First-principles data

Formula	Method	Distance to the nearest Si atom (at its lowest site) [Å]	Height above the clean surface's outermost atom (at its lowest site) [Å]	Bader charge (at its lowest site) [e]	Magnitude of its Hirshfeld spin moment (at its lowest site) [μB]
a single Au adatom on Si(100)-(2×1), with one H on each dimer atom	r2SCAN+rVV10	2.36	-0.05	-0.84	0.32